First-principles data

formula	space group	system	theory	remark	²⁹Si isotropic hyperfine coupling constant [MHz]	silicon-29 dipolar hyperfine coupling constant (A∥ − A_iso)/2 [MHz]
4H-SiC	P63mc	As on Si's site next to Mg on Si's site, 4H polytype, charge 0, spin 1/2, on the quasi-cubic site of Si and the quasi-cubic site of Si, about C1 symmetry, nucleus: Si with 4 C at 1.87 to 1.89 Å, 1.87 Å from the atom with the most spin	PBEsol on HSE06 geometries	the isotropic part lacks core polarization	16.2	0.04
diamond cubic elemental silicon	-	Te–Al complex (TeSi–AlSi), charge 0, spin 1/2, about C3v symmetry, nucleus: Si with 4 Si at 2.36 Å, 4.49 Å from the atom with the most spin, mean of 3 alike	hybrid DFT (HSE06)	the cell is far too small for this state; the isotropic part lacks core polarization	-21.2	0.06